- ordered Ga$_{0.75}$Al$_{0.25}$N (Cm, no. 8), antisite N on the Al sublattice ($\mathrm{N_{Al}}$), in the growth limit that most favours this defect: r2SCAN with HSE06 band edges formation energy (charge +2, Fermi level at VBM) 6.62 eV, formation energy (charge +1, Fermi level at VBM) 7.15 eV, formation energy (charge 0, Fermi level at VBM) 9.15 eV, formation energy (charge -1, Fermi level at VBM) 11.39 eV, formation energy (charge -2, Fermi level at VBM) 14.95 eV
- Y(BH$_{4}$)$_{3}$ (Fm$\bar{3}$c, no. 226), H self-interstitial ($\mathrm{H_{i}}$), assuming phase equilibrium with the bulk decomposition products: r2SCAN with HSE06 band edges (remark: further charges may be stable) formation energy (charge +1, Fermi level at VBM) -1.84 eV, formation energy (charge 0, Fermi level at VBM) 2.77 eV, formation energy (charge -1, Fermi level at VBM) 7.30 eV
- CaMnGe (P4/nmm), (001) surface, ending in Ca over Ge, from the bulk band edges: r2SCAN meta-GGA E$_{vac}$ − E$_{CBM}$ 2.0 eV
- cubic diamond (C), S–N defect pair ($\mathrm{S_{C}}$–$\mathrm{N_{C}}$): HSE06 hybrid DFT (remark: N_C–S_C(-1) has rearranged away from the named sites) net spin moment at charge -1 0 μB